Simulation summary

Formula  Space group  System  Theory  Result
Pt3SSe5  P3m1, no. 156  -0.5% uniaxial strain along [11-20]  PBE+D3(BJ)  average transverse strain 0.199 %
Bi2GeSe2Te2  Imm2, no. 44  -  DFT (r2SCAN)  E_f -0.2 eV per atom
NbO4V  I-4m2, no. 119  -1% biaxial strain in the (001) plane  MACE-MPA-0 (machine-learned potential)  average volume per atom 13 Å3/atom
Cd2MgNiO4  P3m1, no. 156  -  DFT (LDA)  net spin moment 0.2 Bohr magnetons per atom